{"compound": "amorphous In-Ga oxide (In:Ga = 1:1)", "system": "In atom (bonded to 6 O; 3.67 Å from the defect) at an O vacancy (charge +2; the missing O was bonded to 4 In; nearest metals In at 2.1 Å, In at 2.2 Å, In at 2.2 Å, In at 2.2 Å and Ga at 3.4 Å)", "method": "DFT-r2SCAN", "remark": "not checked against measurements; a learned potential made the glass; without the cell's charged background, about 0.2 eV higher per unit of positive charge; with the core hole its sign may differ", "In 1s BE shift (initial state only) vs. mean In BE of the defect-free film [eV]": -0.43, "ΔE_B(In 1s, initial state) with respect to the same site in the defect-free cell [eV]": 0.18}
{"compound": "non-crystalline In–Ga–Zn oxide with [In]:[Ga]:[Zn] = 2:3:1", "system": "In atom (neighbours O at 2.04, 2.07, 2.09, 2.09 and 2.32 Å; nearest metal Zn at 3.06 Å), pristine structure from quench run 4", "method": "DFT-r2SCAN", "remark": "not checked against measurements; a learned potential made the glass", "In 1s BE shift (initial state only) vs. mean In BE of the defect-free film [eV]": -0.30}
{"compound": "amorphous oxide of In and Zn in the atomic ratio 5:1", "system": "In atom (bonded to 6 O; to 5 O without the defect; 3.88 Å from the defect) at an O vacancy holding one H (charge +1; as H on metal; the missing O was bonded to 3 In and 1 Zn; nearest metals In at 1.8 Å, In at 2.0 Å, Zn at 2.2 Å, In at 2.4 Å and In at 3.4 Å)", "method": "DFT-r2SCAN", "remark": "not checked against measurements; a learned potential made the glass; includes a lasting rearrangement of the glass; without the cell's charged background, about 0.2 eV higher per unit of positive charge; with the core hole its sign may differ", "In 1s BE shift (initial state only) vs. mean In BE of the defect-free film [eV]": 0.01, "ΔE_B(In 1s, initial state) with respect to the same site in the defect-free cell [eV]": 0.24}
{"compound": "amorphous oxide of In and Zn in the atomic ratio 2:1", "system": "In atom (bonded to 6 O; 3.57 Å from the defect) at interstitial H (charge +1; as a hydroxyl; nearest metals In at 2.6 Å, In at 2.7 Å, In at 2.7 Å, Zn at 2.8 Å and In at 2.9 Å)", "method": "DFT-r2SCAN", "remark": "not checked against measurements; a learned potential made the glass; includes a lasting rearrangement of the glass; without the cell's charged background, about 0.2 eV higher per unit of positive charge; with the core hole its sign may differ", "In 1s BE shift (initial state only) vs. mean In BE of the defect-free film [eV]": -0.50, "ΔE_B(In 1s, initial state) with respect to the same site in the defect-free cell [eV]": -0.10}